DFT results

## Rb3TmU3O12 (space group R-3m)
DFT-r2SCAN results
volume: 16 Å³/atom

## hexagonal RbReSiN4 (space group P6_3)
DFT-HSE06 results
calculated direct band gap: 3.15 eV
calculated band gap in the presence of spin-orbit coupling: 2.96 eV